Calculated properties

Ga2O3 (amorphous), Ga atom (bonded to 4 O; 3.74 Å from the defect) at an O vacancy (charge +2; the missing O was bonded to 3 Ga; nearest metals Ga at 1.6 Å, Ga at 2.5 Å, Ga at 2.7 Å, Ga at 3.2 Å and Ga at 3.3 Å); DFT (r2SCAN) (remark: such values missed their lab check; a learned potential made the glass); gallium-71 quadrupolar coupling C_Q -11.0 MHz; η (EFG) 0.58
amorphous In-Ga oxide (In:Ga = 1:5), Ga atom (neighbours O at 1.86, 1.89, 1.92 and 2.04 Å; H at 1.82 Å; nearest metal Ga at 3.05 Å; 1.82 Å from the defect) at an O vacancy holding one H (charge -1; as H on metal; the missing O was bonded to 3 Ga; nearest metals Ga at 1.9 Å, Ga at 2.1 Å, Ga at 2.2 Å, Ga at 3.2 Å and Ga at 3.3 Å); DFT (r2SCAN) (remark: such values missed their lab check; a learned potential made the glass; metals trap two of the electrons, and in HSE06 such forms are almost never as stable as charge +1); gallium-71 quadrupolar coupling C_Q -17.0 MHz; η (EFG) 0.73